Computed values

* Pb<sub>2</sub>LaNbS<sub>5</sub>O (Pmm2, no. 25): DFT (PBEsol) average distance between each S atom and its closest neighbour 2.483 Å
* Rb2N2O3SeS2 (Pm): DFT (PBEsol) average distance between each S atom and its closest neighbour 1.713 Å, average distance between each Se atom and its closest neighbour 1.891 Å
* Rb<sub>4</sub>B<sub>4</sub>Se<sub>5</sub>S<sub>7</sub> (P1, no. 1): r2SCAN meta-GGA average distance between each S atom and its closest neighbour 1.899 Å
* ordered CuSe<sub>0.5</sub>S<sub>1.5</sub> (Pm, no. 6): DFT (PBE) average distance between each S atom and its closest neighbour 2.096 Å, average distance between each Se atom and its closest neighbour 2.201 Å
* SeS3 (Cmc21): PBE+D3(BJ) average distance between each S atom and its closest neighbour 2.122 Å